With PBE+D3(BJ), we obtain for a 2D sheet of Td-tungsten(IV) telluride (1 ML) an average nearest-neighbor distance ⟨dNN⟩ of 2.749 angstrom, a thickness excluding van der Waals radii of 4.199 angstrom, a lattice parameter along the a axis of 3.449 angstrom and a lattice constant b of 6.265 angstrom.

Calculations on the (10-10) surface of epsilon-tantalum(III) nitride [P-62m] (15.1 Å thick film) with PBE yield an average nearest-neighbor distance ⟨dNN⟩ of 2.048 angstrom, an extent of the slab's atomic coordinates along the surface normal of 13.57 angstrom and a minimum interatomic distance of 1.926 angstrom.

Calculations on the (11-20) surface of ordered HgS0.5Se0.5 [P3m1] (4.3 Å thick film) with PBEsol yield an average nearest-neighbor distance ⟨dNN⟩ of 2.473 angstrom, an extent of the slab's atomic coordinates along the surface normal of 2.715 angstrom and a minimum interatomic distance of 2.433 angstrom.

Calculations on the (100) surface of ordered Zr0.5Ti0.5O2 [Pmma] (3.9 Å thick film) with r2SCAN yield an average nearest-neighbor distance ⟨dNN⟩ of 1.901 angstrom, an extent of the slab's atomic coordinates along the surface normal of 2.466 angstrom and a minimum interatomic distance of 1.763 angstrom.